DFT results

SrMg2O3 (strontium magnesium oxide) in Immm, orthorhombic, (100) face, 6.7 Å thick film / HSE / electron affinity (EA): 1.8 eV
CoPt4 intermetallic in I4/m, tetragonal, (110) face, 8.6 Å thick film / PET-OMat-S (machine-learned potential) / E_surf: 2.5 J m⁻²
Y2Pd4InGe3 (yttrium palladium indium germanide) in C222, orthorhombic / r²SCAN / lattice parameter a: 5.828 angstrom / lattice constant b: 5.869 angstrom / c-axis lattice parameter: 11.05 angstrom
AlB2N2P in P3m1, C substituting for P (3-fold site), 25% C / rVV10 / near-Fermi-level density of states (DOS, window half-width ≈ 0.4 eV): 0.084 states/eV per atom
Ga3BP4 in P-4m2, tetragonal / HSE / computed largest energy gap near the Fermi level: 1.433 eV / computed electronic gap between occupied and empty levels: 1.433 eV
Ta4GaAlC2 in P-6m2 / GGA-PBEsol / elastic stiffness c33: 338.8 GPa / elastic stiffness c44: 160.1 GPa / isotropic Poisson ratio (VRH): 0.243 / speed of sound (longitudinal, polycrystalline): 5.526 km s⁻¹ / speed of sound (shear waves, polycrystal): 3.222 km s⁻¹ / Debye temperature (elastic): 440.9 K
ordered Hf0.5Zr0.5Si in Amm2, orthorhombic, germanium at the silicon position (next to 4 Hf, 2 Si and 3 Zr), 1 of 12 replaced / GGA-PBEsol / ΔE_sub: 0.4 eV
BaCuGe3 in I4mm, (100) surface, 9.0 Å film / TM (remark: doubtful: it includes the strain energy of another functional's geometry) / E_surf: 0.8 J m⁻²
Mn8Co intermetallic in I4/mmm, tetragonal / PBEsol+DMFT (remark: not the ground state) / largest lasting magnetic moment of any d shell in the paramagnetic regime: 0.630 μ_B / largest instantaneous d-shell magnetic moment: 2.124 μ_B / quasiparticle mass renormalization: 1.768
La2H2Cl3I in P3m1 / HSE12s / computed largest energy gap near the Fermi level: 4.557 eV / computed electronic gap between occupied and empty levels: 4.557 eV
Fe5Pt4Ni intermetallic in Pmmm, orthorhombic / r²SCAN (remark: doubtful: it includes the strain energy of another functional's geometry) / formation energy per atom: -0.3 eV atom⁻¹
NiCu5Al4 intermetallic in P3m1, trigonal, indium at the aluminum position (site 2 of 4), 25% In doping / LDA / near-Fermi-level density of states (DOS, window half-width ≈ 0.4 eV): 0.524 states/eV per atom
Zr2TiN in Immm, (100) surface, 8.2 Å film / GGA-PBEsol / near-Fermi-level density of states (DOS, window half-width ≈ 0.2 eV): 0.968 states/eV per atom
Ni3Zn2O8 in C2/m, S substituting for O (next to 3 Ni), 12.5% S / mTASK / computed electronic gap between occupied and empty levels: 0.000 eV
HCrO2 in Cc, monoclinic, neutral oxygen vacancy (site 1 of 2), 32-atom supercell, elemental reference states / r²SCAN+rVV10 / E_form: 4.6 eV
FeCo4 intermetallic in R-3m, rhombohedral, (0001) face, 4.0 Å thick film / GGA-PBEsol / ⟨d_NN⟩: 2.315 angstrom / film thickness measured between the outermost atomic centers: 2.712 angstrom / shortest interatomic distance: 2.280 angstrom
(110)-oriented cadmium(II) fluoride surface in P4_2/mnm, tetragonal, 7.2 Å thick film / GGA-PBEsol / E_surf: 0.4 J m⁻²
LTO La2NiO4, europium at the lanthanum position, 12.5% Eu doping / GGA-PBEsol / lattice parameter a: 5.329 angstrom / lattice constant b: 12.61 angstrom / c-axis lattice parameter: 5.338 angstrom / average nearest-neighbor distance at the 9-coordinate dopant site: 2.624 angstrom / lattice volume change on a per-atom basis: -1.134 %
6R-TaS2 in R3m, Lu substituting for Ta (site 1 of 2), 1 in 8 / rev-vdW-DF2 (remark: doubtful: it includes the strain energy of another functional's geometry) / ΔE_sub: -1.2 eV
Cu2PtC6N8H6 in P-3m1, neutral H vacancy, 69-atom cell / HSE06+D3(BJ) / computed electronic gap between occupied and empty levels: 2.610 eV / total spin magnetic moment of the cell: 1 μ_B / maximum atom-resolved spin moment: 0.473 μ_B
(11-20)-oriented silver(I) chloride surface in R3m, rhombohedral, 6.3 Å thick film / HSE / IP: 7.4 eV; vs measured: AgCl (Fm-3m): ionisation energy 6 eV (photoemission threshold)
MnTiO3 in Pnma, (100) surface, 10.6 Å film / r²SCAN (remark: not the ground state) / ⟨d_NN⟩: 1.919 angstrom / film thickness measured between the outermost atomic centers: 9.948 angstrom / shortest interatomic distance: 1.799 angstrom
ordered Hg0.2Zn0.8S0.6Te0.4 in Cm, monoclinic / PET-OMat-S (machine-learned potential) / lowest optical phonon frequency at Γ (imaginary shown as negative): 27.10 1/cm
YZr4N4 in I4/m, (001) surface, 9.1 Å film / r²SCAN+D3(BJ)-ATM / vacuum work function: 2.4 eV